Task: estimate the r2SCAN result for Cr segregated at the Σ7 (21$\bar{3}$0)[0001] symmetric tilt grain boundary in hcp Ru (1 solute atom per 0.61 nm²) (remark: this method missed its lab check).
Answer: segregation energy at the most stable site, relative to a substitutional site in bulk Ru (negative = favorable segregation) -0.44 eV